| compound | space group | system | method | remark | spin-up residual resistivity (spin parallel to the initial moments) [uOhm cm] | residual resistivity ρ_↓ of the spin channel antiparallel to the initial magnetic moments [uOhm cm] |
|---|---|---|---|---|---|---|
| CoAl (cobalt aluminide) | Pm-3m | randomly distributed C interstitials, 11.8 per 100 host sites, ferromagnetic initial configuration, static lattice, directionally averaged | LDA + Kubo-Greenwood on PBEsol geometries | not checked against measurements; a cell changed shape, which a film might not allow; not fully relaxed | 280 | 360 |
| FeSi2 (iron disilicide) | P4/mmm | randomly distributed Si_Fe substitutional defects, 6.2 per 100 lattice sites, i.e. 19% of the Fe sublattice, ferromagnetic initialization, static lattice, directionally averaged | r²SCAN + Kubo-Greenwood on PBEsol geometries | the true value may be far higher, owing to localization; the host has few or slow carriers, so it may be off severalfold; some moments ended antiparallel, which may not be the lowest order; a cell changed shape, which a film might not allow; this functional tends to overestimate metals' moments | 510 | 1000 |